Calculated properties

DFT (r2SCAN) predicts that a Ga atom (bonded to 4 O; 2.31 Å from the defect) at interstitial H (charge -1; as a hydroxyl; nearest metals Ga at 2.3 Å, Ga at 2.5 Å, Ga at 2.6 Å, Ga at 2.7 Å and Ga at 2.7 Å) in amorphous In-Ga oxide (In:Ga = 1:5) (remark: not checked against measurements; a learned potential made the glass; metals trap two of the electrons, and in HSE06 such forms are almost never as stable as charge +1; includes a lasting rearrangement of the glass; without the cell's charged background, about 0.2 eV higher per unit of positive charge; with the core hole its sign may differ) has an initial-state Ga 1s binding-energy shift (relative to its element's mean in the defect-free film) of -0.45 eV and an initial-state Ga 1s binding-energy shift (relative to the same atom without the defect) of -0.43 eV. r2SCAN+rVV10 predicts that the band of the skeletal bend at O bonded to Al, C and two Mo (mixed with the rock of CH3 bonded to C; one mode per cell) at the reacting site after the step AlMe2(OiPr) → AlMe(OiPr)* + Me* on clean Mo(110) (1.1 nm² surface cell) (remark: such values missed their lab check in r2SCAN+rVV10; the product may have lower forms) has a harmonic wavenumber of 541 cm-1 and a harmonic wavenumber with D in place of H of 484 cm-1. r2SCAN molecular dynamics gives the recoil ejection of Ga from the surface of rearranged form of bare β-Ga2O3(010) (kick along the outward normal to the Ga atom, which has 4 Ga-O bonds to the surface and lies 0.29 Å below the highest atom, 1.37 nm² cell at 0 K, one trajectory after a recoil of 14.6 eV) a kinetic energy of the Ga along the normal (at 78.19 fs) of 4.21 eV, a kinetic energy of the Ga along the normal (at 91.75 fs) of 3.67 eV and a kinetic energy of the Ga along the normal (at 109.16 fs) of 3.24 eV. TASK on r2SCAN geometries predicts that bulk ZnTe (F-43m) in which 3.12% of the zinc sites are occupied by copper (impurity density 5.6×10²⁰ cm⁻³) (periodic impurity array (q = 0), undoped r2SCAN+rVV10 latt. params., w/o SOC) (remark: not checked against measurements) has a spectral weight kept by the unfolded band (at the Fermi surface) of 71 %, a share of the band on Cu (at the Fermi surface) of 19 % and a share of the band on the replaced atom before doping (at the Fermi surface) of 0.5 %. hybrid DFT (HSE06) predicts that the C-C pair (CAs–CAs) in CuAu-I ordered In0.5Ga0.5As (P-4m2) (chemically ordered alloy, most stable configuration at every charge state) (remark: the pair may not be bound; a charge isn't stable at this strain; not checked against measurements) has a change in formation energy at a hydrostatic volume change of +1.5% (charge -2, Fermi level at the valence band top) of 342 meV and a change in formation energy at +2% biaxial strain in the (001) plane (charge -2, Fermi level at the valence band top) of 540 meV. r2SCAN+rVV10 predicts that the reaction Si-O + H2 → Si-H + H-O of one molecule with one Si-O bond in La2Si2O7 in non-crystalline form (at one 1.59 Å bond picked for a low transition state, with the attacked Si bonded to 4 O, and the leaving O to 1 Si and 2 La at angles of 94° and 114° to the bond, at the transition state) (remark: a learned potential made the glass; other bonds change too; the attacked bond doesn't fully break) has an imaginary wavenumber with the rest of the glass held still of 106 cm-1, a distance from the attacked Si to the leaving O of 1.65 Å, a distance from the attacked Si to the molecule's attacking H of 2.56 Å, a distance from the molecule's attacking H to the transferred H of 1.64 Å and a distance from the leaving O to the transferred H of 1.00 Å. LDA on r2SCAN+rVV10 geometries gives 180° domain wall on (010) in ferroelectric orthorhombic Pca2_1 Hf0.5Zr0.5O2 with W substituted for Hf at the wall (tetragonal distortion pattern retained, polar layers in registry, cations ordered in alternating (001) planes, q = +2, defect at fractional coordinates (0, 0, 0) of the nonpolar parent, 53 Å² of wall per defect, wall migration without O atoms leaving their cation tetrahedra) (remark: not checked against measurements; the wall slides freely from some places; uncorrected for its images' field, which can attract the wall; may be far too low, as this method favours a form midway through the step) a barrier for the wall to step through the defect (easier direction) of 0.398 eV and a barrier for the wall to step through the defect (harder direction) of 0.568 eV. DFT (r2SCAN) gives an O atom (bonded to 3 In; 3.82 Å from the defect) at interstitial H (charge +1; as a hydroxyl; nearest metals Zn at 2.4 Å, In at 2.6 Å, In at 2.7 Å, In at 2.8 Å and In at 3.4 Å) in a-In–Ga–Zn–O with cation ratio In:Ga:Zn = 3:1:1 (remark: not checked against measurements; a learned potential made the glass; without the cell's charged background, about 0.2 eV higher per unit of positive charge; with the core hole its sign may differ) an initial-state O 1s binding-energy shift (relative to its element's mean in the defect-free film) of -0.10 eV and an initial-state O 1s binding-energy shift (relative to the same atom without the defect) of 0.21 eV.